Calculated properties

Q: What does LAK + Landauer transport give for Cu solute at the Σ9 (114)[1-10] STGB in bcc Mo (replacing Mo, 2.37 solute atoms per nm²) (remark: the same calculation in r2SCAN missed its lab check on pure metals' clean boundaries; may not be converged)?
A: The solute-induced increase in specific grain boundary resistance is -0.091 fΩ m², the RA product is 0.868 fΩ m², the ⟨R⟩, average electron reflection probability is 50.7 % and the area-normalised Landauer conductance, G/A is 0.5840 ×10¹⁵ S/m².

Task: estimate the PBEsol + Landauer transport result for titanium at the Σ13 (320) symmetric tilt boundary about the [001] axis in fcc copper (replacing Cu, 1.45 solute atoms per nm²) (remark: the same calculation in r2SCAN missed its lab check on pure metals' clean boundaries; may not be converged).
Answer: solute-induced increase in specific grain boundary resistance 0.232 fΩ m², RA product 0.348 fΩ m², ⟨R⟩, average electron reflection probability 28.9 % and area-normalised Landauer conductance, G/A 0.8305 ×10¹⁵ S/m²

Task: estimate the PBEsol + Landauer transport result for Ti at the symmetric tilt GB in hcp Ru with boundary plane (11-22) and tilt axis [1-100] (replacing Ru, 4.23 solute atoms per nm²) (remark: the same calculation in r2SCAN missed its lab check on pure metals' clean boundaries; may not be converged).
Answer: solute-induced increase in specific grain boundary resistance 0.201 fΩ m², RA product 0.594 fΩ m², ⟨R⟩, average electron reflection probability 49.8 % and area-normalised Landauer conductance, G/A 0.8390 ×10¹⁵ S/m²

Task: estimate the r²SCAN + Landauer transport result for Ni-site Al in the Σ5 (310)/[001] symmetric tilt GB of NiAl with the CsCl structure (solute coverage of 1.29 nm⁻²) (remark: this method missed its lab check on pure metals' clean boundaries; may not be converged).
Answer: solute-induced increase in specific grain boundary resistance 0.070 fΩ m², RA product 0.645 fΩ m², ⟨R⟩, average electron reflection probability 39.2 % and area-normalised Landauer conductance, G/A 0.6081 ×10¹⁵ S/m²

Task: estimate the PBEsol + Landauer transport result for P segregated to the Σ11 (113)[1-10] symmetric tilt GB in face-centred cubic Rh (interstitial segregant, 1.19 atoms/nm² of boundary) (remark: the same calculation in r2SCAN missed its lab check on pure metals' clean boundaries; may not be converged).
Answer: solute-induced increase in specific grain boundary resistance 0.033 fΩ m², RA product 0.235 fΩ m², ⟨R⟩, average electron reflection probability 35.5 % and area-normalised Landauer conductance, G/A 1.514 ×10¹⁵ S/m²

Q: What does PBEsol + Landauer transport give for interstitial B at the Σ11 (113)[1-10] symmetric tilt grain boundary in L12 Al3Sc (solute coverage of 1.81 nm⁻²) (remark: the same calculation in r2SCAN missed its lab check on pure metals' clean boundaries; may not be converged)?
A: The solute-induced increase in specific grain boundary resistance is -0.24 fΩ m², the RA product is 1.48 fΩ m², the ⟨R⟩, average electron reflection probability is 45.9 % and the area-normalised Landauer conductance, G/A is 0.3111 ×10¹⁵ S/m².

Q: What does PBEsol + Landauer transport give for Ru-site Si in the Σ5 (310)/[001] symmetric tilt GB of RuAl with the CsCl structure (solute coverage of 1.18 nm⁻²) (remark: the same calculation in r2SCAN missed its lab check on pure metals' clean boundaries; may not be converged)?
A: The solute-induced increase in specific grain boundary resistance is -0.050 fΩ m², the RA product is 2.20 fΩ m², the ⟨R⟩, average electron reflection probability is 74.2 % and the area-normalised Landauer conductance, G/A is 0.3382 ×10¹⁵ S/m².

Q: What does PBEsol + Landauer transport give for Cl substituted for Ti at the (101) twin boundary in TiSi2 (C54 structure) (solute loading 2.49 atoms nm⁻², a the shortest axis, c the longest) (remark: the same calculation in r2SCAN missed its lab check on pure metals' clean boundaries; may not be converged)?
A: The solute-induced increase in specific grain boundary resistance is 1.11 fΩ m², the RA product is 2.08 fΩ m², the ⟨R⟩, average electron reflection probability is 57.2 % and the area-normalised Landauer conductance, G/A is 0.2751 ×10¹⁵ S/m².

Task: estimate the LAK + Landauer transport result for the fluorite CoSi2 Σ11 (113)[1-10] symmetric tilt boundary with Ag replacing Si (solute coverage of 1.07 nm⁻²) (remark: the same calculation in r2SCAN missed its lab check on pure metals' clean boundaries; may not be converged).
Answer: solute-induced increase in specific grain boundary resistance 0.18 fΩ m², RA product 2.24 fΩ m², ⟨R⟩, average electron reflection probability 64.0 % and area-normalised Landauer conductance, G/A 0.2857 ×10¹⁵ S/m²

Q: What does PBEsol + Landauer transport give for (110)-twinned MnP-type NiSi with Ni replaced by Si at the twin boundary (solute coverage of 1.47 nm⁻²) (remark: the same calculation in r2SCAN missed its lab check on pure metals' clean boundaries; may not be converged)?
A: The solute-induced increase in specific grain boundary resistance is 0.020 fΩ m², the RA product is 1.17 fΩ m², the ⟨R⟩, average electron reflection probability is 41.9 % and the area-normalised Landauer conductance, G/A is 0.3583 ×10¹⁵ S/m².

Task: estimate the r²SCAN + Landauer transport result for tantalum at the Σ5 [001](210) symmetrical tilt grain boundary in fcc iridium (replacing Ir, 6.05 solute atoms per nm²) (remark: this method missed its lab check on pure metals' clean boundaries; may not be converged).
Answer: solute-induced increase in specific grain boundary resistance 0.681 fΩ m², RA product 1.14 fΩ m², ⟨R⟩, average electron reflection probability 70.0 % and area-normalised Landauer conductance, G/A 0.6157 ×10¹⁵ S/m²

Q: What does r²SCAN + Landauer transport give for Zn substituting for Al at the (101)[010] symmetric tilt grain boundary in θ-CuAl2 (4.34 solute atoms per nm²) (remark: this method missed its lab check on pure metals' clean boundaries; a lower structure of the clean boundary exists; may not be converged)?
A: The solute-induced increase in specific grain boundary resistance is -0.070 fΩ m², the RA product is 0.599 fΩ m², the ⟨R⟩, average electron reflection probability is 36.9 % and the area-normalised Landauer conductance, G/A is 0.6162 ×10¹⁵ S/m².